Simulation summary

We ran DFT (r2SCAN) on clinopyroxene CaFeGe₂O₆ and found that its mean distance from Ca to its 8 nearest neighbours is 2.489 Å.
We ran DFT (r2SCAN) on orthorhombic Ca₃MgLa₂Pt₄ (C222, orthorhombic) and found that its mean distance from Ca to its 8 nearest neighbours is 2.991 Å.
We ran hybrid DFT (HSE06) on Ca2AuAsO6 (C2/m) and found that its mean distance from Ca to its 8 nearest neighbours is 2.532 Å.